Calculated properties

r²SCAN-L run on BiNaK₂ (P6₃/mmc), (0001) plane strained biaxially by -1% finished: strain energy per atom = 2.000 meV per atom, mean in-plane stress (negative in compression) = -0.352 GPa
BKS (force field) run on moganite (silica) (C2/c), (010) plane strained biaxially by +1% (remark: doubtful) finished: strain energy per atom = 1.510 meV per atom, mean in-plane stress (negative in compression) = 1.984 GPa
PET-OMat-S (machine-learned potential) run on InGa6P5As2 (R3m), -2.25% uniaxial strain along [11-20], other dimensions held finished: strain energy per atom = 4.700 meV per atom, applied uniaxial stress (σ > 0 for tension) = -3.014 GPa
MACE-MPA-0 (machine-learned potential) run on γ-cesium lead triiodide (Pnma), biaxially strained by +1% in the (001) plane, cell otherwise fixed finished: strain energy per atom = 0.685 meV per atom, mean in-plane stress (negative in compression) = 0.216 GPa
r2SCAN run on MgInAlTe4 (I-4), -2% uniaxial strain along [100] finished: strain energy per atom = 1.063 meV per atom, applied uniaxial stress (σ > 0 for tension) = -0.484 GPa
GFN1-xTB (tight binding) run on 3R-MoSe2 (R3m), +1% uniaxial strain along [1-100] finished: strain energy per atom = 0.723 meV per atom, applied uniaxial stress (σ > 0 for tension) = 1.142 GPa
HSE06 run on InBSb2 (P-4m2), +1% uniaxial strain along [100] finished: strain energy per atom = 0.755 meV per atom, applied uniaxial stress (σ > 0 for tension) = 0.941 GPa
CHGNet 0.3.0+D3(BJ) (machine-learned potential) run on Sn₂S₃Se (P-1), (100) plane strained biaxially by -0.8% finished: strain energy per atom = 0.625 meV per atom, mean in-plane stress (negative in compression) = -0.553 GPa
PBEsol run on Zn₂Cd₂MgS₅ (Imm2), (001) plane strained biaxially by -0.5% finished: strain energy per atom = 0.221 meV per atom, mean in-plane stress (negative in compression) = -0.324 GPa
PET-OMat-S (machine-learned potential) run on monoclinic cobalt diarsenide, +0.5% uniaxial strain parallel to [010] finished: strain energy per atom = 0.301 meV per atom, applied uniaxial stress (σ > 0 for tension) = 1.292 GPa
LDA run on RbTlIn2Cl4 (P2/m), +1.2% biaxial strain in the (010) plane finished: strain energy per atom = 0.886 meV per atom, mean in-plane stress (negative in compression) = 0.390 GPa
PBEsol run on wurtzite-derived Mg₂PN₃, -0.5% uniaxial strain parallel to [001] finished: strain energy per atom = 0.120 meV per atom, applied uniaxial stress (σ > 0 for tension) = -0.711 GPa
PET-OMat-S (machine-learned potential) run on HfCdN₂ (R-3m), biaxially strained by +1.6% in the (0001) plane, cell otherwise fixed finished: strain energy per atom = 9.260 meV per atom, mean in-plane stress (negative in compression) = 6.929 GPa
HSE06 run on FeNaS₃ (R-3), (0001) plane strained biaxially by -2% finished: strain energy per atom = 6.820 meV per atom, mean in-plane stress (negative in compression) = -2.950 GPa
PBEsol run on In₂CuAgTe₄ (I-42m), (001) plane strained biaxially by -2% finished: strain energy per atom = 4.036 meV per atom, mean in-plane stress (negative in compression) = -1.052 GPa
SCAN+rVV10 run on ZnHgCd₂Se₃S (Pmm2), (001) plane strained biaxially by +2.4% finished: strain energy per atom = 4.234 meV per atom, mean in-plane stress (negative in compression) = 1.076 GPa
bond-order (force field) run on Zn₂CdTe₃ (Cc), (001) plane strained biaxially by -1.5% finished: strain energy per atom = 3.988 meV per atom, mean in-plane stress (negative in compression) = -1.483 GPa
r²SCAN+D3(BJ)-ATM run on In₃Hg₃As₂PSe₃ (Cm), (010) plane strained biaxially by +3% finished: strain energy per atom = 15.12 meV per atom, mean in-plane stress (negative in compression) = 2.879 GPa
HSE06 run on phi-In₂Ag, biaxially strained by -3% in the (001) plane, cell otherwise fixed (remark: doubtful: the k-mesh, or the interpolation on it, may be too coarse) finished: strain energy per atom = 17.29 meV per atom
MEAM (force field) run on CsCl-type FeCo, (110) plane strained biaxially by -1.2% finished: strain energy per atom = 4.712 meV per atom, mean in-plane stress (negative in compression) = -5.533 GPa
LDA run on GeSi5 (P3m1), -2.25% biaxial strain in the (0001) plane finished: strain energy per atom = 14.44 meV per atom, mean in-plane stress (negative in compression) = -5.248 GPa
SevenNet-0 (machine-learned potential) run on Ca₄As₂BrI (R-3m), under +1.5% shear between [11-20] and [1-100] finished: strain energy per atom = 0.356 meV per atom, tangential stress = 0.251 GPa
PET-OMat-S+D3(BJ) (machine-learned potential) run on SnGeO₄ (Cmmm), (001) plane strained biaxially by +3% finished: strain energy per atom = 17.72 meV per atom, mean in-plane stress (negative in compression) = 8.048 GPa
r2SCAN run on VZn₂AcN₄ (I-42m), +2% uniaxial strain parallel to [001] finished: strain energy per atom = 1.221 meV per atom, applied uniaxial stress (σ > 0 for tension) = 1.433 GPa